Simulation summary

| compound | space group | theory | result |
|---|---|---|---|
| GeN₄SnZn₂ | Pmn2₁, no. 31 | r²SCAN | one-dimensional rms displacement of Zn atoms at 298 K 0.072 Å; one-dimensional rms displacement of Sn atoms at 298 K 0.061 Å; one-dimensional rms displacement of Ge atoms at 298 K 0.057 Å; one-dimensional rms displacement of N atoms at 298 K 0.068 Å |
| Ge₂LaPd₂ | I4/mmm, no. 139 | r²SCAN | one-dimensional rms displacement of La atoms at 298 K 0.084 Å; one-dimensional rms displacement of Pd atoms at 298 K 0.113 Å; one-dimensional rms displacement of Ge atoms at 298 K 0.097 Å |
| CaNa₂O₁₂V₄ | P4/nbm, no. 125 | r²SCAN | one-dimensional rms displacement of Na atoms at 298 K 0.130 Å; one-dimensional rms displacement of Ca atoms at 298 K 0.091 Å; one-dimensional rms displacement of V atoms at 298 K 0.085 Å; one-dimensional rms displacement of O atoms at 298 K 0.110 Å |
| AgAuF₄ | Fddd, no. 70 | r²SCAN | one-dimensional rms displacement of Ag atoms at 298 K 0.153 Å; one-dimensional rms displacement of Au atoms at 298 K 0.113 Å; one-dimensional rms displacement of F atoms at 298 K 0.150 Å |
| BiFe(BO3)2 | R-3 | r2SCAN+U | one-dimensional rms displacement of Bi atoms at 298 K 0.078 Å; one-dimensional rms displacement of Fe atoms at 298 K 0.068 Å; one-dimensional rms displacement of B atoms at 298 K 0.074 Å; one-dimensional rms displacement of O atoms at 298 K 0.088 Å |
| Nd₃O₁₂Sb₅ | I4̄3m, no. 217 | r²SCAN | one-dimensional rms displacement of Nd atoms at 298 K 0.080 Å; one-dimensional rms displacement of Sb atoms at 298 K 0.081 Å; one-dimensional rms displacement of O atoms at 298 K 0.096 Å |
| AlCa₂O₆Sb | P2₁/c, no. 14 | r²SCAN | one-dimensional rms displacement of Ca atoms at 298 K 0.077 Å; one-dimensional rms displacement of Al atoms at 298 K 0.059 Å; one-dimensional rms displacement of Sb atoms at 298 K 0.049 Å; one-dimensional rms displacement of O atoms at 298 K 0.074 Å |
| NbNd₃O₇ | Pnma, no. 62 | r²SCAN | one-dimensional rms displacement of Nd atoms at 298 K 0.073 Å; one-dimensional rms displacement of Nb atoms at 298 K 0.065 Å; one-dimensional rms displacement of O atoms at 298 K 0.096 Å |
| 211 MAX phase AlCV₂ | - | r²SCAN | one-dimensional rms displacement of V atoms at 298 K 0.053 Å; one-dimensional rms displacement of Al atoms at 298 K 0.071 Å; one-dimensional rms displacement of C atoms at 298 K 0.059 Å |
| As₂Hf₃Ni₄Sb₂ | I4̄2m, no. 121 | r²SCAN | one-dimensional rms displacement of Hf atoms at 298 K 0.063 Å; one-dimensional rms displacement of Ni atoms at 298 K 0.072 Å; one-dimensional rms displacement of Sb atoms at 298 K 0.064 Å; one-dimensional rms displacement of As atoms at 298 K 0.073 Å |
| michenerite (BiPdTe) | - | r2SCAN+rVV10 | one-dimensional rms displacement of Bi atoms at 298 K 0.093 Å; one-dimensional rms displacement of Pd atoms at 298 K 0.090 Å; one-dimensional rms displacement of Te atoms at 298 K 0.092 Å |
| Ba₂F₆Pd | Cmce, no. 64 | r²SCAN | one-dimensional rms displacement of Ba atoms at 298 K 0.103 Å; one-dimensional rms displacement of Pd atoms at 298 K 0.103 Å; one-dimensional rms displacement of F atoms at 298 K 0.156 Å |